{"compound": "titanium nitride", "method": "RPBE + Boltzmann transport", "remark": "the same calculation in r2SCAN missed its lab check", "ρ_ph(295 K) [μΩ cm]": 18.0, "ρ_ph(373 K) [μΩ cm]": 24.1}